compound, space group, case, theory, remark, result
monoclinic hafnium(IV) oxide, -, "barium-on-hafnium substitution neighboring an oxygen-site vacancy, at the O site with 3 Hf neighbors (average distance 2.08 Å), spin moment 0 μB in the 0 charge state and 1 μB in the -1 charge state", r2SCAN, the host also self-traps holes; such values missed their lab check, full width at half maximum of the emission band at 0 K for hole capture at charge -1 0.49 eV
wurtzite AlN, P63mc, "Ge on Al's site next to O on N's site, charge -1, spin 1/2, about C1 symmetry, nucleus: Al with 4 N at 1.85 to 1.90 Å, 3.14 Å from the atom with the most spin", PBEsol on HSE06 geometries, this charge is never the stable one, quadrupole coupling constant C_Q(²⁷Al) 3.35 MHz; Voronoi spin population of the atom 0.004 electrons
an extra Ag atom in amorphous Ni60Nb40, -, "relaxed from the largest voids, mean over sites", PBEsol on r²SCAN geometries, not checked against measurements; a learned potential made the glass, solution energy with bulk silver as the reference state 1.31 eV
amorphous In-Ga-Zn oxide (In:Ga:Zn = 3:1:1), -, "In atom (bonded to 6 O; 3.94 Å from the defect) at an O vacancy holding one H (charge -1; as H on metal; the missing O was bonded to 3 In and 1 Zn; nearest metals In at 2.0 Å, Zn at 2.2 Å, In at 2.3 Å, In at 2.3 Å and Ga at 3.0 Å)", r2SCAN, "not checked against measurements; a learned potential made the glass; it may ionize in a larger cell; metals trap two of the electrons, and in HSE06 such forms are almost never as stable as charge +1; includes a lasting rearrangement of the glass; without the cell's charged background, about 0.2 eV higher per unit of positive charge; with the core hole its sign may differ", initial-state chemical shift of the In 1s binding energy from its mean in the defect-free film 0.17 eV; initial-state In 1s core-level binding energy shift relative to the same atom in the defect-free structure 0.34 eV